Simulation summary

A Zn atom (bonded to 3 O; 3.65 Å from the defect) at interstitial H (charge +1; as a hydroxyl; nearest metals Zn at 2.4 Å, Zn at 2.6 Å, Ga at 2.6 Å, In at 2.8 Å and Ga at 2.8 Å) in amorphous In-Ga-Zn-O (In:Ga:Zn = 1:1:2) was studied in HSE06 on r2SCAN geometries (remark: such values missed their lab check; a learned potential made the glass), where its electric quadrupole interaction constant C_Q(⁶⁷Zn) equals 53.8 MHz.

A Zn atom (bonded to 4 O at 1.97 to 2.05 Å) in non-crystalline Ga-Zn oxide of metal composition Ga:Zn = 1:1 (no defects, quench #6) was studied in LAK on r2SCAN geometries (remark: such values missed their lab check; a learned potential made the glass), where its electric quadrupole interaction constant C_Q(⁶⁷Zn) equals -14.7 MHz.